* H₃PO₄-induced splitting of Si(OSiH₃)F₂-OSiH₃ (SiO₂ model cluster) at its Si–O bond under aqueous conditions, 3 extra explicit H2O, [etchant] = 1 M, associative pathway: ωB97M-V/C-PCM//B3LYP-D4 (remark: this method missed its lab check) Gibbs energy barrier at 25 °C (largest rise from the reactants or any minimum reached first) 61.4 kJ/mol, log10 of the Eyring rate per bond in s⁻¹ (25 °C, 1 mol/L of etchant) 2.0
* aqueous oxidation of the Si-Si bond of SiH(GeH3)(SiH3)-SiH3 (a cluster model of SiGe) by HO2⁻, microsolvated by 3 additional H2O, etchant at 1 M, multistep oxidative route, not the lowest identified: ωB97M-V/C-PCM//B3LYP-D4 (remark: this method missed its lab check) Gibbs energy barrier at 25 °C (largest rise from the reactants or any minimum reached first) 50.9 kJ/mol
* the aqueous cleavage of the Si-O bond of Si(OH)3-OSiH3 (a cluster model of SiO2) by water (helped by acetic acid), 3 further explicit waters, etchant at 1 mol/L, an alternative to the lowest path found, associative path: ωB97M-V/C-PCM//B3LYP-D4 (remark: this method missed its lab check) Gibbs energy barrier at 25 °C (largest rise from the reactants or any minimum reached first) 88.0 kJ/mol
* H₃PO₄-promoted hydrolytic cleavage of the Si–O bond of SiF₃-OSi(NH₂)₃ (a cluster representing silicon oxynitride) in water, microsolvated by 3 extra waters, 1 mol/L etchant, associative route, not the most favorable path found: r2SCAN-D4/SMD//B3LYP-D4 (remark: this method missed its lab check; rough, as a constrained structure stands in for a saddle) Gibbs energy barrier at 25 °C (largest rise from the reactants or any minimum reached first) 34.4 kJ/mol